DFT results

zinc-blende BeS (space group F-43m), interstitial Li, in the growth that favours it most
functional: r2SCAN with HSE06 band edges
formation energy at the VBM for charge state +1: -0.95 eV
formation energy at the VBM for charge state 0: 3.04 eV